Simulation summary

Formula & Space group & System & Theory & Remark & Result \\
\hline
monoclinic Sn4ZrHfS8Se4 & Cm, monoclinic & - & r2SCAN+rVV10 & doubtful & conduction-band effective mass 0.54 m₀ \\
monoclinic MoW2S5Se & Cm, monoclinic & - & LDA & doubtful: it includes the strain energy of another functional's geometry & ΔEf -0.99 eV atom⁻¹ \\
orthorhombic NiCoFeMn & Pmm2, orthorhombic & - & LDA & - & computed bandgap energy 0.00 eV \\
D023 Al3Zr & I4/mmm, tetragonal & Hg_Al center (site 3 of 3), 16.7% Hg-doped & LDA & - & N(E) within ~0.4 eV of EF 0.332 states/eV per atom \\
rhombohedral ZnCu6 & R-3m, rhombohedral & - & PBEsol & - & unit-cell edge length a 2.553 Å; c 43.34 Å; mass density 9.097 g cm⁻³; mean distance to the closest neighbouring atom 2.521 Å; min. internuclear distance 2.515 Å \\
tetragonal Ga4InP5 & I-4, tetragonal & - & PBEsol & - & cell volume per atom 21.0 Å³/atom \\
rhombohedral ZnHg4SeTe4 (11-20) surface & R3m, rhombohedral & thickness t = 9.0 Å & LDA & doubtful: it includes the strain energy of another functional's geometry & surface energy γ 0.25 J/m² \\
tetragonal AgRu3 (110) surface & P4/mmm, tetragonal & thickness t = 3.8 Å & PBEsol & - & mean distance to the closest neighbouring atom 2.543 Å; film thickness (nucleus to nucleus) 2.083 Å; min. internuclear distance 2.467 Å \\
TaSiC2 & R3m & (11-20) surface, 9.6 Å film & PBEsol & - & computed bandgap energy 0.00 eV \\
orthorhombic ZnMg4O5 & Immm, orthorhombic & - & PBEsol & - & cell volume per atom 9.4 Å³/atom \\
monoclinic Mo3WTeS4Se3 & Pm, monoclinic & - & PET-OMAD-S (machine-learned potential) & doubtful: it includes the strain energy of another functional's geometry & ΔEf -0.76 eV atom⁻¹ \\
rhombohedral TiGePTe2 & R3m, rhombohedral & - & PBE+D3(BJ) & - & elastic constant C33 58.30 GPa; elastic constant C44 19.34 GPa \\
orthorhombic PdS2 & Pbca, orthorhombic & Rh_Pd center, substituted fraction x = 1/8 & PBE+D3(BJ) & - & unit-cell edge length a 5.851 Å; cell parameter along the b axis 5.836 Å; c 5.879 Å; average distance from the dopant site to its 4 nearest neighbors 2.401 Å; relative change in volume per atom -8.121 % \\
AlCu & P4/mmm & (110) surface, 18.0 Å film & PBEsol & - & surface energy γ 1.21 J/m² \\
FeCoPt6Ni4 & I4/mmm & - & r2SCAN & doubtful: it includes the strain energy of another functional's geometry & energy of mixing ΔE_mix (reference states: CoPt3Ni2 and FePt3Ni2, both in space group P4/mmm) -17.32 meV/atom \\
orthorhombic NiPdCoMn (110) surface & Pmm2, orthorhombic & thickness t = 6.3 Å & PBEsol & - & surface energy γ 1.95 J/m² \\
cubic NbTaK2O6 & Fm-3m, cubic & Ca_K center, substituted fraction x = 1/6 & MACE-MPA-0 (machine-learned potential) & - & substitution energy -2.12 eV \\
BN & - & C substituting for N in a sheet, 1 in 16 & HSE06 & - & ionization energy 6.50 eV \\
Ti2TaW3 & P3m1 & (11-20) surface, 4.5 Å film & r2SCAN & - & mean distance to the closest neighbouring atom 2.564 Å; film thickness (nucleus to nucleus) 2.246 Å; min. internuclear distance 2.510 Å \\
tetragonal Mg2SeS & P4/mmm, tetragonal & - & AM05 & - & frequency of the highest optical mode at Γ in the computed cell 258.3 cm⁻¹; energy of mixing ΔE_mix (reference states: MgS and MgSe, both in space group Fm-3m) 21.45 meV/atom \\
Co2Ni2Cu3Pd & Pmm2 & - & PBE & - & N(E) within ~0.4 eV of EF 1.031 states/eV per atom; spin polarization ratio near the Fermi energy -54.50 %; largest on-site spin moment 1.752 μB; energy of mixing ΔE_mix (reference states: CoNiCu2 and CoNiPd2, both in space group Pmm2) -0.256 meV/atom \\
rhombohedral NbTiCN (11-20) surface & R3m, rhombohedral & thickness t = 6.1 Å & PBEsol & - & surface energy γ 3.17 J/m² \\
hexagonal MoAs & P63/mmc, hexagonal & - & MACE-MPA-0 (machine-learned potential) & - & ΔEf -0.20 eV atom⁻¹ \\
Lu6AlGaO12 & R-3 & - & LDA & - & directionally averaged hole effective mass (harmonic mean) 1.913 m₀ \\
orthorhombic IrSrO3 & Cmcm, orthorhombic & - & SevenNet-l3i5 (machine-learned potential) & - & ΔEf -1.64 eV atom⁻¹ \\
monoclinic Si5C & C2/m, monoclinic & As_Si center (site 1 of 5), substituted fraction x = 1/20 & r2SCAN & doubtful: it includes the strain energy of another functional's geometry & substitution energy 0.13 eV \\
rock-salt YSb & Fm-3m & Hf substituting for Y, 1 in 16 & PBEsol & - & substitution energy 1.54 eV \\
orthorhombic V2Cl (001) surface & C222, orthorhombic & thickness t = 23.0 Å & r2SCAN+rVV10 & - & N(E) within ~0.2 eV of EF 1.220 states/eV per atom \\
hexagonal PdFe & P63/mmc, hexagonal & V_Fe× center, in the iron-rich limit, using a cell of 36 atoms & r2SCAN & doubtful: it includes the strain energy of another functional's geometry & formation enthalpy 0.98 eV \\
monoclinic CrKAs2S7 & C2, monoclinic & Te_S center (site 1 of 4), substituted fraction x = 1/21 & r2SCAN+rVV10 & - & cell spin magnetic moment 8.999 μB; largest on-site spin moment 2.881 μB \\
tetragonal In2Sc3N5 & I4/mmm, tetragonal & - & PBEsol & - & unit-cell edge length a 3.213 Å; c 22.80 Å; mass density 6.133 g cm⁻³; mean distance to the closest neighbouring atom 2.232 Å; min. internuclear distance 2.185 Å \\
monoclinic Ge3SnSi2N8 & Pm, monoclinic & - & PBE+D2 & doubtful: it includes the strain energy of another functional's geometry & energy of mixing ΔE_mix (reference states: Ge3Si3N8 and Ge3Sn3N8, both in space group Pm) 31.77 meV/atom \\